the TS for the homogeneous vapor-phase exchange of ligands that converts TiI4 and GeH4 into TiHI3 and GeH3I (S = 0 pathway) was studied in ωB97X-D3(BJ), where its Ti···I separation in the bond undergoing cleavage equals 2.68 Å, its Mayer bond order for the Ti-I bond being cleaved equals 0.84, its Ge···H separation in the bond undergoing cleavage equals 1.77 Å, its Mayer bond order for the Ge-H bond being cleaved equals 0.37, its interatomic distance R(Ti-H) of the incipient bond equals 1.73 Å and its Mayer bond order of the forming Ti-H bond equals 0.52.
Within ωB97X-D3(BJ), the vapor-phase ligand metathesis of TiH2I2 with BH3 giving TiH3I and BH2I is found to have a R_Ti–I (reacting bond in reactant 1) of 2.50 Å, a Ti–I Mayer bond order in the first reactant (reacting bond) of 1.24, a Hirshfeld stockholder charge of the first reactant's titanium atom of 0.34 e, a B–H interatomic distance for the bond undergoing reaction in the second reactant of 1.20 Å, a Mayer bond order in reactant 2 of the B–H bond involved in the reaction of 0.98 and a Hirshfeld atomic charge q(B) in the second reactant of 0.18 e.
Within ωB97X-D3(BJ), the reactant-side complex (gas-phase ligand exchange, CuI + TiCl4 → CuCl + TiCl3I) (spin multiplicity 1) is found to have a d(Ti–I) for the bond formed by the reaction of 4.33 Å and a Mayer bond order of the new Ti–I bond made by the reaction of 0.05.